Simulation summary

BiAlSe3 [Ama2], neutral Se vacancy, Se-rich by r²SCAN+rVV10 → formation energy 2.65 eV